First-principles data

Task: estimate the PBE0@PBE result for Cd2F3Cl in R3m (at p = 2 GPa).
Answer: computed smallest direct gap 4.891 eV

Q: What does SevenNet-l3i5 (machine-learned potential) give for HfPtSi in F-43m?
A: The polycrystalline shear modulus in the Voigt-Reuss-Hill approximation is 34.38 GPa, the Young's modulus (Voigt–Reuss–Hill average) is 95.74 GPa, the elastic tensor component C11 is 187.0 GPa, the elastic tensor component C12 is 128.6 GPa and the elastic tensor component C44 is 38.34 GPa.

Q: What does DFT-PBEsol give for Y3AlN4 in Cm?
A: The CBM effective mass is 0.31 m₀.

Q: What does PET-OMAD-S (machine-learned potential) give for an ultrathin sheet of ReSeTe?
A: The min. optical phonon freq. at Γ (imag. as negative) is 115.8 cm^-1.

Q: What does PBE+D3(BJ) give for Janus SnSSe (-2.4% (0001) biaxial strain)?
A: The min. optical phonon freq. at Γ (imag. as negative) is 143.3 cm^-1 and the relative permittivity ε_r (electronic contribution, averaged over directions) is 9.756.

Q: What does PET-OMat-S (machine-learned potential) give for Sc2NAs in P3m1?
A: The elastic tensor component C11 is 91.38 GPa, the elastic tensor component C12 is 71.37 GPa, the elastic tensor component C13 is 74.39 GPa, the elastic tensor component C33 is 139.2 GPa and the elastic tensor component C44 is -2.99 GPa.

Task: estimate the SevenNet-l3i5 (machine-learned potential) result for MnFePtNi in Pmmm.
Answer: polycrystalline shear modulus in the Voigt-Reuss-Hill approximation 55.16 GPa, Young's modulus (Voigt–Reuss–Hill average) 148.1 GPa, Poisson's ratio from the Hill-averaged bulk and shear moduli 0.343, speed of sound (longitudinal, polycrystalline) 4.392 km/s, polycrystalline shear wave velocity 2.150 km/s and elastic-constant Debye temperature T_D 308.3 K

Q: What does SevenNet-0 (machine-learned potential) give for CoCuMo2 in P4/mmm?
A: The elastic tensor component C44 is 84.14 GPa, the Poisson's ratio from the Hill-averaged bulk and shear moduli is 0.436, the speed of sound (longitudinal, polycrystalline) is 6.006 km/s, the polycrystalline shear wave velocity is 2.019 km/s and the elastic-constant Debye temperature T_D is 289.9 K.

Task: estimate the DFT-r2SCAN result for CdZn5S6 in P3m1 (at 0.5 GPa).
Answer: atomic volume 20 Å3/atom

Task: estimate the DFT-PBEsol result for TaSbSe5 in Cmcm.
Answer: atomic volume 45 Å3/atom

Task: estimate the optB88-vdW result for TiSiN2O in Cc (remark: doubtful: it includes the strain energy of another functional's geometry).
Answer: formation energy from the elements -2.0 eV/atom

Q: What does DFT-PBE give for HfTaSi in Amm2 (-3% [010] uniaxial strain)?
A: The average DOS within approximately ±0.2 eV of the Fermi level is 0.693 states/eV per atom, the strain energy E_s is 5.473 meV/atom and the uniaxial stress (+ tensile, − compressive) is -3.350 GPa.